Simulation summary

Q: What does r2SCAN+U+rVV10 give for Ca2MnO2(OH)3 in P-1?
A: The calculated Eg^dir is 2.47 eV.